Within r2SCAN+rVV10, free-standing 2H-WS2 monolayer with Cu at the W site is found to have a charge state with the lowest formation energy at midgap E_F of 0.00 e. free-standing hexagonal BN monolayer with one N atom replaced by Au was studied in HSE06 hybrid DFT, where its charge state with the lowest formation energy at midgap E_F equals 0.00 e, its highest thermodynamically stable charge state equals 1 e and its lowest accessible stable charge state q equals -1 e. Within HSE06 hybrid DFT, free-standing 2H-WSe2 monolayer with Re at the Se site is found to have a charge state with the lowest formation energy at midgap E_F of 0.00 e, a highest thermodynamically stable charge state of 0.00 e and a lowest accessible stable charge state q of -1 e. Within r2SCAN+rVV10, molybdenum ad-atom on a single freestanding sheet of 2H-phase MoS2 is found to have a charge state with the lowest formation energy at midgap E_F of 1 e.